Computed values

MS2 gives LiLuO2 [I41/amd] a formation energy of -2.95 eV per atom.